Calculated properties

formula	symmetry	case	functional	result
Ca11Al14O32 (calcium aluminum oxide)	C2, monoclinic	electrons in the conduction band	r2SCAN+SOC	Seebeck coefficient at 600 K (doping 1e+18 per cm³) -505 μV/K; Seebeck coefficient at 600 K (doping 1e+19 per cm³) -309 μV/K; Seebeck coefficient at 600 K (doping 1e+20 per cm³) -134 μV/K
BiCrNbO6 (bismuth chromium niobium oxide)	Cmm2, orthorhombic	-	r2SCAN+U	mean on site force constant (Bi) 302 N/m; mean on site force constant (Cr) 306 N/m; mean on site force constant (Nb) 399 N/m; mean on site force constant (O) 192 N/m